GGA-PBEsol predicts that rhombohedral ordered CdHf0.5Ti0.5O3 [R3] (+2% (0001) biaxial strain, out-of-plane dimension fixed) has a theoretical minimum direct band gap of 2.227 eV.
HSE predicts that orthorhombic perovskite potassium metaniobate has a theoretical minimum direct band gap of 4.158 eV.